Calculations on the (001) face of Co<sub>2</sub>UGe<sub>2</sub> [I4/mmm, #139] (slab: large) with r2SCAN meta-GGA yield an adsorption energy of Cl by r2SCAN of -2.583 eV.
With r2SCAN meta-GGA, we obtain for the (112) face of ordered HgSe<sub>0.5</sub>S<sub>0.5</sub> [P-4m2, #115] (slab: large) an adsorption energy of Cl by r2SCAN of 0.95 eV.
Calculations on the (103) face of TiHf<sub>2</sub>N [Immm, #71] with r2SCAN meta-GGA yield an adsorption energy of Cl by r2SCAN of -2.856 eV.
With r2SCAN meta-GGA, we obtain for the (130) face of Ti<sub>3</sub>SiN [Cmcm, #63] an adsorption energy of Cl by r2SCAN of -2.913 eV.
Calculations on the (0001) face of Zn<sub>17</sub>Gd<sub>2</sub> [R-3m, #166] (slab: large) with r2SCAN meta-GGA yield an adsorption energy of Cl by r2SCAN of -1.92 eV, an adsorption energy of OH by r2SCAN of -1.31 eV and an adsorption energy of Cl less that of OH by r2SCAN of -0.606 eV.
Calculations on Al<sub>3</sub>Pr<sub>2</sub>Si [Pmm2, #25] with r2SCAN meta-GGA yield an adsorption energy of Cl by r2SCAN of -2.399 eV.
Calculations on the (101) surface of ZrTi2Ga4 [I4/mmm] with r2SCAN meta-GGA yield an adsorption energy of Cl by r2SCAN of -1.717 eV.
Calculations on the (100) face of TiMg<sub>3</sub>O<sub>4</sub> [Pm-3m, #221] with r2SCAN meta-GGA yield an adsorption energy of Cl by r2SCAN of -3.01 eV.